Computed values

## Eu2Ir3Pt in R-3m
mBEEF results
calculated bandgap energy: 0.0 eV

## Ba2Sr2SnS5 in Cm
SCAN results
remark: doubtful: it includes the strain energy of another functional's geometry
formation energy referenced to the I4/m phases of Sr4SnS5 and Ba4SnS5: 6.974 meV/atom

## Ba2CdP2 in Cmc2_1
PET-OMAD-S (machine-learned potential) results
minimum optical phonon frequency ω_min at the Γ point (imaginary modes negative): 60.22 cm⁻¹

## Sr2IrO3 in Immm, (100) surface, 3.6 Å film
BEEF-vdW results
remark: doubtful
work function: 2.6 eV

## CuBiHfS4 in Imma, neutral point defect Hf(Bi), 28-atom supercell, referenced to the pure elements
hybrid DFT (HSE06) results
remark: doubtful: it includes the strain energy of another functional's geometry
formation energy: -3.6 eV

## Sc5Ir3 in P63/mcm, neutral Sc-on-Ir antisite, 32-atom cell
DFT (r2SCAN) results
electronic density of states near the Fermi level (within about 0.4 eV): 0.839 states/eV per atom

## Pt2Pd7(10-10) surface in P-62m, slab thickness = 13.1 Å
vdW-DF-cx results
work function: 5.5 eV

## TaMo3S7Te in P3m1
r²SCAN+D3(BJ) results
unit-cell edge length a: 3.251 Å
c-axis lattice parameter: 24.91 Å

## La8Ir3RhAu3 in R-3m, neutral point defect V(La) (6-fold site), 30-atom supercell, referenced to the pure elements
DFT (PBEsol) results
formation energy: 2.9 eV

## YTi6Sn4 in R-3m
DFT (PBEsol) results
incompressibility: 109 GPa

## Co2AuS4 in I4_1/amd, neutral point defect V(S), 28-atom host supercell
DFT (r2SCAN) results
mean outward displacement of first-shell atoms from the defect site: 0.165 Å
largest host-atom relaxation distance: 0.284 Å

## CrNi5Zn4 in P4/mmm, (110) surface, 3.6 Å film
HSEsol results
electronic density of states near the Fermi level (within about 0.2 eV): 0.475 states/eV per atom

## BaFeCoP2(100) surface in I-4m2, slab thickness = 3.7 Å
DFT (PBEsol) results
net magnetic moment μ: 0.4 μB per atom

## CaAg6Al6 in C2/m, neutral point defect V(Ag) (site 2 of 3), 26-atom host supercell
DFT (r2SCAN) results
mean outward displacement of first-shell atoms from the defect site: -0.022 Å
largest host-atom relaxation distance: 0.080 Å

## Ti3Pd5 in P4/mmm, point defect Nb(Pd) (next to 9 Pd and 5 Ti), 1/20 substitution
DFT (PBEsol) results
substitutional energy: 2.0 eV

## BaCaSn(010) surface in Pnma, slab thickness = 7.9 Å
HISS results
VBM depth below vacuum: 3.3 eV

## Ag4AuSnBi2 in P-4m2
DFT (r2SCAN) results
unit-cell edge length a: 4.371 Å
c-axis lattice parameter: 9.098 Å
volumetric mass density: 11.13 g/cm³
average nearest-neighbor distance: 3.059 Å
mean nearest-neighbour (NN) distance of bismuth for a coordination number of 12: 3.135 Å

## NiAu2In(100) surface in I4/mmm, slab thickness = 6.1 Å
DFT (PBEsol) results
specific surface energy: 1.2 J/m^2

## CaBiBS4 in C2/m, ultrathin sheet, 1L
GLLB-SC results
remark: doubtful
direction-averaged hole mass mh (harmonic mean): 0.594 mₑ

## PtTe2 (platinum ditelluride) in P-3m1, point defect B(Pt), 1/18 substitution
DFT (PBEsol) results
substitutional energy: 3.1 eV

## Ga4Al3P3Sb4 in R3m
DFT (r2SCAN) results
formation enthalpy: -0.3 eV per atom

## Fe2Zr3Si4, (010) surface slab, ca. 8 Å thick, in the ordered crystal's own setting, outermost Fe sites occupied by Cu
hybrid DFT (HSE06) results
calculated bandgap energy: 0.0 eV

## GeS, sheet
DFT (LDA) results
remark: doubtful
electron affinity (EA): 4.3 eV

## Ba3CaIr2O9 in P-3m1, point defect N(O) (next to 2 Ir), x_N = 3.7%
HISS results
electronic density of states near the Fermi level (within about 0.4 eV): 0.015 states/eV per atom
net spin magnetic moment per cell: 9 Bohr magnetons
maximum local spin moment: 1.230 Bohr magnetons

## Ta3Mo5 in Cmmm, neutral point defect Mo(Ta) (site 2 of 2), 32-atom cell, Mo-rich growth conditions
r²SCAN+SOC results
remark: doubtful: it includes the strain energy of another functional's geometry
formation energy: -0.1 eV

## TiMo2Al2 in P4/mbm, neutral point defect B(i), 30-atom supercell, referenced to the pure elements
r²SCAN+SOC results
formation energy: 0.3 eV

## InAl5P3Sb3 in P3m1, Zn substituting for In, 1 in 4
DFT (PBEsol) results
remark: doubtful: the moment doesn't fit the electron count, so bands are partly filled on this k-mesh
net spin magnetic moment per cell: 0.556 Bohr magnetons
maximum local spin moment: 0.059 Bohr magnetons

## MgIr4Zn2Ga in P4/mmm, point defect Si(Ga), 1/4 substitution
DFT (r2SCAN) results
unit-cell edge length a: 4.262 Å
c-axis lattice parameter: 6.060 Å
mean dopant–neighbour distance over the 8 closest atoms: 2.530 Å
atomic volume change ΔΩ/Ω0: -0.539 %

## L1₂-ordered Pd3Ag(111) surface, slab thickness = 9.0 Å
rMS-RPBEl results
work function: 4.9 eV

## TaRh3(0001) surface in R-3m, slab thickness = 4.4 Å
DFT (PBEsol) results
electronic density of states near the Fermi level (within about 0.2 eV): 1.078 states/eV per atom

## CaCoF4(101) surface in I4_1/a, slab thickness = 9.4 Å
N12 results
maximum local spin moment: 2.637 Bohr magnetons

## HgTlCl in P4/nmm, (100) surface, 10.9 Å film
DFT (r2SCAN) results
average nearest-neighbor distance: 3.037 Å
smallest interatomic separation: 2.811 Å